Calculations on neutral v_{Ge} (site 7 of 8) in Sn₅Ge₈C (Cm, #8) (42-atom host supercell) with GGA-PBEsol yield a density of states within about 0.4 eV of the Fermi level of 0.238 states/eV per atom.

Calculations on neutral v_{In} in MgCuIn₄ intermetallic (I4/mcm, #140) (24-atom host supercell) with HSE yield a density of states within about 0.4 eV of the Fermi level of 0.324 states/eV per atom.

Calculations on neutral Ru_{Rh} (site 1 of 2) in RuRh₃ intermetallic (I4/mmm, #139) (32-atom host supercell) with r²SCAN yield a density of states within about 0.4 eV of the Fermi level of 1.163 states/eV per atom.

Calculations on a nanosheet of ordered W₀.₂Mo₀.₈Se₂ (Cm, #8) (1L) with HSE06+D3(BJ) yield a calculated smallest direct gap of 1.917 eV and a hole mass (harmonic mean over directions) of 0.502 m_e. When bulk W0.2Mo0.8Se2 (alloy, P63/mmc) is measured, the smallest direct gap is 1.55 eV (single crystal, 300 K, A exciton transition energy, exciton binding not added, piezoreflectance).